First-principles data

| formula | space group | system | method | remark | result |
|---|---|---|---|---|---|
| Cd3STe2 | P3m1 | Ag incorporated on the Cd sublattice (next to 1 S and 3 Te), dopant: Ag, 8.33% | DD-r2SCANH | - | calculated energy gap between occupied and unoccupied states 0.000 eV |
| Pb3Se2Te | P-3m1 | - | HSE12s | - | calculated smallest valence-to-conduction band gap at the same k-point 0.844 eV |
| ScZr3Cu4 intermetallic | P4/mmm | (1 1 0) slab, d_slab = 4.5 Å | DFT-PBEsol | - | workfunction 3.46 eV |
| FeRh2Al3 intermetallic | P4/mmm | (1 1 0) slab, d_slab = 8.3 Å | hybrid DFT (HSE06) | doubtful: it includes the strain energy of another functional's geometry | surface formation energy 1.70 J m⁻² |
| H4NI phase III | - | - | DFT (LDA) | - | stiffness matrix element C44 10.22 GPa; isotropic Poisson ratio (VRH) 0.238 |
| Sr3SSe2 | P-3m1 | (11-20) surface, 4.3 Å film | hybrid DFT (HSE06) | - | ⟨d_NN⟩ 2.865 Å; distance between the top and bottom atomic planes of the slab 2.301 Å; minimum nearest-neighbour distance 2.796 Å |
| Ag2GeSSe2 | Cmc21 | (0 1 0) slab, d_slab = 7.1 Å | DFT-PBEsol | - | calculated band-gap energy 0.93 eV |
| Au2BrI | P42cm | freestanding sheet, 1-layer-thick film | HISS | doubtful | EA 2.60 eV |